First-principles data

With r2SCAN+rVV10, we obtain for claudetite (As2O3) in P21/c a total magnetic moment per atom of 0.00 Bohr magnetons per atom.
Calculations on chalcopyrite-type LiPN₂ with r2SCAN meta-GGA yield a total magnetic moment per atom of 0.00 Bohr magnetons per atom.
With r2SCAN meta-GGA, we obtain for BaPo in Fm-3m a total magnetic moment per atom of 0.00 Bohr magnetons per atom.
Calculations on In₂GeSe in I4̄2d with HSE06 hybrid DFT yield a total magnetic moment per atom of 0.00 Bohr magnetons per atom.
Calculations on Ga₃Pd₂La in P6/mmm with r2SCAN+rVV10 yield a total magnetic moment per atom of 0.00 Bohr magnetons per atom.
Calculations on Au₇Mn in I4/mmm with r2SCAN meta-GGA (remark: the magnetic order is undecided) yield a total magnetic moment per atom of 0.56 Bohr magnetons per atom.
Calculations on SrLi₂SiS₄ in I4̄2m with r2SCAN meta-GGA yield a total magnetic moment per atom of 0.00 Bohr magnetons per atom.
Calculations on TiGeO3 in R-3 with r2SCAN+U+rVV10 yield a total magnetic moment per atom of 0.00 Bohr magnetons per atom.
Calculations on A15 IrMo₃ with r2SCAN meta-GGA yield a total magnetic moment per atom of 0.00 Bohr magnetons per atom.
Calculations on CaC2-type BaO₂ with r2SCAN meta-GGA yield a total magnetic moment per atom of 0.00 Bohr magnetons per atom.
With r2SCAN meta-GGA, we obtain for Ga₃Ti₂Zr₃ in P6₃/mcm (remark: the magnetic order is undecided) a total magnetic moment per atom of 0.22 Bohr magnetons per atom.
With r2SCAN meta-GGA, we obtain for CaS₂H₂ in P3̄m1 a total magnetic moment per atom of 0.00 Bohr magnetons per atom.